Within PBEsol, GaK$_{3}$O$_{8}$P$_{2}$ (C2/m, #12) is found to have a formation energy of -2.3 eV atom⁻¹.